{"formula": "atomic H adsorbed on Mo(110) precovered with 11.4 H per nm²", "case": "1.75 nm² cell", "xc": "rev-vdW-DF2", "shortest H–Mo bond length between adsorbate and surface [Å]": 1.91}